With ωB97X-D3(BJ), we obtain for gaseous SiCl(OSiH3)⁺ (doublet, cation of: chloro(siloxo)silicon) a zero-point energy of 0.873 eV, a min. harmonic vib. freq. of 24 cm-1 and a highest harmonic vibrational frequency of 2347 cm-1. With ωB97X-D3(BJ), we obtain for gaseous Hf(OH)3⁻ (singlet, anion of: trihydroxohafnium) a zero-point energy of 0.937 eV, a min. harmonic vib. freq. of 83 cm-1 and a highest harmonic vibrational frequency of 3795 cm-1. With ωB97X-D3(BJ), we obtain for gaseous In(MeCp)Me2 (name: dimethyl(methylcyclopentadienyl)indium) a zero-point energy of 4.961 eV. Calculations on gaseous ZrCl(NH2)3⁻ (doublet, anion of: triamidochlorozirconium) with ωB97X-D3(BJ) (remark: the ion is at best metastable) yield a zero-point energy of 1.981 eV. Calculations on gaseous AlHCl⁻ (singlet, anion of: chlorohydridoaluminium) with ωB97X-D3(BJ) yield a zero-point energy of 0.152 eV. With ωB97X-D3(BJ), we obtain for gaseous AlH(OSiH3)⁻ (singlet, anion of: hydrido(siloxo)aluminium) a zero-point energy of 0.933 eV, a min. harmonic vib. freq. of 142 cm-1 and a highest harmonic vibrational frequency of 2188 cm-1. With ωB97X-D3(BJ), we obtain for gaseous ZrCp2Me⁻ (singlet, anion of: bis(cyclopentadienyl)(methyl)zirconium) (remark: a ground state's spin is unsure) a zero-point energy of 5.443 eV. With ωB97X-D3(BJ), we obtain for gaseous RhO(OH)2⁺ (triplet, cation of: dihydroxooxorhodium) (remark: a ground state's spin is unsure) a zero-point energy of 0.837 eV, a min. harmonic vib. freq. of 202 cm-1 and a highest harmonic vibrational frequency of 3709 cm-1. Calculations on gaseous PH(OMe) (name: hydrido(methoxo)phosphorus) with ωB97X-D3(BJ) yield a zero-point energy of 1.374 eV, a min. harmonic vib. freq. of 56 cm-1 and a highest harmonic vibrational frequency of 3163 cm-1. Calculations on gaseous TaI5⁻ (doublet, anion of: tantalum pentaiodide) with ωB97X-D3(BJ) yield a zero-point energy of 0.083 eV, a min. harmonic vib. freq. of 21 cm-1 and a highest harmonic vibrational frequency of 222 cm-1. With ωB97X-D3(BJ), we obtain for gaseous RhCp(py) (name: (cyclopentadienyl)(pyridine)rhodium) a zero-point energy of 4.794 eV. With ωB97X-D3(BJ), we obtain for gaseous P(tBu)Cl2 (name: (tert-butyl)dichlorophosphine) a zero-point energy of 3.449 eV. Calculations on gaseous TaO(NH2)⁻ (doublet, anion of: amidooxotantalum) with ωB97X-D3(BJ) yield a zero-point energy of 0.698 eV and a highest harmonic vibrational frequency of 3651 cm-1. With ωB97X-D3(BJ), we obtain for gaseous InCl(NEt2)⁻ (singlet, anion of: chloro(diethylamido)indium) a zero-point energy of 3.762 eV. With ωB97X-D3(BJ), we obtain for gaseous CuCl(NMe3)⁻ (doublet, anion of: chloro(trimethylamine)copper) (remark: the ion is at best metastable) a zero-point energy of 3.347 eV. Calculations on gaseous PbF4⁺ (doublet, cation of: lead tetrafluoride) with ωB97X-D3(BJ) yield a zero-point energy of 0.179 eV, a min. harmonic vib. freq. of 84 cm-1 and a highest harmonic vibrational frequency of 695 cm-1. With ωB97X-D3(BJ), we obtain for gaseous CH2FCN⁺ (doublet, cation of: fluoroacetonitrile) a zero-point energy of 0.929 eV, a min. harmonic vib. freq. of 217 cm-1 and a highest harmonic vibrational frequency of 2797 cm-1. With ωB97X-D3(BJ), we obtain for gaseous W(CO)2(N2)⁻ (doublet, anion of: dicarbonyl(dinitrogen)tungsten) a zero-point energy of 0.677 eV, a min. harmonic vib. freq. of 89 cm-1 and a highest harmonic vibrational frequency of 2196 cm-1. With ωB97X-D3(BJ), we obtain for gaseous SiMe(OH)3 (name: trihydroxy(methyl)silane) a zero-point energy of 2.186 eV. With ωB97X-D3(BJ), we obtain for gaseous GaMe2(vinyl) (name: dimethyl(vinyl)gallium) a zero-point energy of 3.090 eV. With ωB97X-D3(BJ), we obtain for gaseous CuCp(C2H4)⁺ (doublet, cation of: (cyclopentadienyl)(ethylene)copper) a zero-point energy of 3.696 eV. With ωB97X-D3(BJ), we obtain for gaseous BMe2(O2CH) (name: (formato)dimethylborane) a zero-point energy of 2.806 eV. With ωB97X-D3(BJ), we obtain for gaseous Hf(CF3)(OMe)3 (name: trimethoxo(trifluoromethyl)hafnium) a zero-point energy of 3.749 eV. With ωB97X-D3(BJ), we obtain for gaseous GaCl2(PH3)⁺ (singlet, cation of: dichloro(phosphine)gallium) a zero-point energy of 0.830 eV and a highest harmonic vibrational frequency of 2567 cm-1.